crystal & space group & system & functional & remark & electron affinity [eV] & experiment \\
\hline
(010)-oriented GeO4Sn surface & #65 & 13.1 Å slab & DFT-PBE & - & 6.77 & - \\
(10-10)-oriented Si3Sn surface & #164 & 14.0 Å film with H-terminated surfaces & DFT-PBE & - & 3.99 & - \\
InSbSe3 & #160 & atomically thin sheet, 1L nanosheet & PBEsol+D3(BJ) & doubtful & 5.03 & - \\
(110)-oriented cubic InN surface & - & 3.5 Å slab & DFT-PBE & - & 3.95 & InN (P63mc): electron affinity = 5.8 eV \\
(11-20)-oriented HgMgTe2 surface & #160 & 6.9 Å slab & DFT (r2SCAN) & - & 3.88 & - \\
wurtzite CdS & P63mc & (11-20) surface, 8.4 Å film & DFT-PBE & - & 4.28 & CdS (P63mc): electron affinity = 4.5 eV (approximate value) \\
(10-10)-oriented wurtzite InP surface & #186 & 10.9 Å slab & DFT (LDA) & - & 4.16 & InP (cubic, F-43m): electron affinity = 4.4 eV \\
Cs2RbI3 & I4/mmm & (110) surface, 15.1 Å film & HSE06@PBE & - & 1.31 & - \\
MoSe2 & - & Mo-site vanadium in a sheet, doped with 25% vanadium & SCAN & - & 5.54 & - \\
WMoO6 & Pm & sheet, 2 layers & HSE06@PBE & doubtful & 7.73 & - \\
(100)-oriented O4SiSn surface & #113 & 9.1 Å slab & DFT-PBE & - & 5.55 & - \\
(11-20)-oriented MgO2Zn surface & #156 & 4.9 Å slab & hybrid DFT (HSE06) & - & 3.04 & - \\
(111)-oriented antifluorite GeMg2 surface & - & 7.3 Å slab & HSE06@PBE & - & 2.45 & - \\
(100)-oriented BaHf2O6Sr surface & #121 & 11.6 Å slab & DFT-PBE & - & 2.09 & - \\
(001)-oriented scheelite-type BaO4W surface & #88 & 9.7 Å slab & DFT-PBE & - & 2.45 & - \\
CdTe & - & (110)-oriented slab, ~9 Å thick & PBEsol+D3(BJ) & - & 3.46 & - \\
Pd3S5Se & - & atomically thin sheet & DFT-PBE & doubtful & 5.09 & - \\
In4Se3S & Cm & sheet, 2 layers & PBE+D3 & doubtful & 4.55 & - \\
(010)-oriented orthorhombic O5V2 surface & #59 & 17.5 Å slab & DFT-PBEsol & - & 5.63 & O5V2 (Pmmn): electron affinity = 6.46 eV \\
GeSSe & P2/m & sheet, 4 layers & DFT (r2SCAN) & - & 5.85 & - \\
rutile TiO2 & P42/mnm & (001) surface, 7.4 Å film & DFT-PBE & - & 4.12 & TiO2 (rutile, P42/mnm): electron affinity = 4 eV (single crystal, derived from Au barrier height, assuming effective mass 9 m0, Au Schottky barrier) \\
(001)-oriented marcasite FeTe2 surface & #58 & 7.7 Å slab & DFT (r2SCAN) & doubtful & 4.82 & - \\
(110)-oriented zinc blende AlAs surface & - & 18.2 Å slab & PW91 & - & 4.36 & AlAs (F-43m): electron affinity = 3.5 eV (300 K) \\
(100)-oriented Pb5S4Se surface & #71 & 4.3 Å slab & DFT-PBE & - & 3.15 & - \\
Al2PAs & P3m1 & (11-20) surface, 7.9 Å film & HSE06@PBE & - & 3.55 & - \\
α-quartz BeF2 & P3121 & (0001) surface, 8.8 Å film & DFT (LDA) & - & 2.57 & - \\
Sr3CrN3 & P63/m & (0001) surface, 10.4 Å film & DFT-PBEsol & - & 2.26 & - \\
(11-20)-oriented MgSe2Zn surface & #160 & 10.2 Å slab & DFT-PBEsol & - & 3.75 & - \\
(110)-oriented PbTe surface & #225 & 13.5 Å slab & DFT-PBE & - & 3.94 & PbTe (cubic, Fm-3m): electron affinity = 4.6 eV (298 K) \\
Bi4SeTe5 & - & neutral Te vacancy (site 1 of 3) in a sheet, 20-atom cell & HSE06+D3(BJ) & doubtful & 4.31 & - \\
θ-Al2O3 & C2/m & (100) surface, 5.7 Å film & DFT-PBEsol & - & 2.75 & Al2O3 (phase not stated): electron affinity = 1 eV \\
(010)-oriented HfO4Si surface & #65 & 6.6 Å slab & DFT-PBEsol & - & 5.32 & - \\